[HSE06] LaPdGa2Si (space group Imm2): bulk modulus = 101 GPa
[r²SCAN+D3(BJ)] monoclinic BrClCu (space group P21/m) (remark: doubtful): bulk modulus = 20 GPa
[HSE06] cubic Gd3NSc (space group Pm-3m): bulk modulus = 69 GPa
[PBEsol] tetragonal HfSbTi (space group P4/nmm): bulk modulus = 132 GPa
[PBEsol] tetragonal AlInSrTe4 (space group P4/nbm): bulk modulus = 25 GPa
[PET-OMAD-S (machine-learned potential)] cubic ordered Mg0.5Zn0.5Cu (space group Fm-3m): bulk modulus = 93 GPa
[PET-OMAD-S (machine-learned potential)] InAl4P3Bi2 (space group R3m): bulk modulus = 58 GPa
[PET-OMat-S (machine-learned potential)] trigonal Rh9Ta2Ti (space group P-3m1): bulk modulus = 239 GPa
[PET-OMAD-S (machine-learned potential)] CsInBr2 (space group R-3m): bulk modulus = 16 GPa
[SevenNet-l3i5 (machine-learned potential)] Ti2NbSi2 (space group P4/mbm): bulk modulus = 160 GPa
[MACE-MPA-0+D3(BJ) (machine-learned potential)] hexagonal CdCsSb (space group P63/mmc): bulk modulus = 21 GPa
[PBEsol] rhombohedral AlO2V (space group R-3m): bulk modulus = 186 GPa